First-principles data

When the band of the twist of CH2 bonded to two C (the higher in wavenumber of 2 such; one mode per cell) at the reacting site after the step O-H* + SiMe3(NC4H8) → O-SiMe2(NC4H8)* + CH4 on α-cristobalite SiO2(101) with 4.9 single silanols per nm² (1.6 nm² cell) is calculated with r²SCAN+rVV10 (remark: the product may have lower forms), the contrib. of named motion to band is 54 %.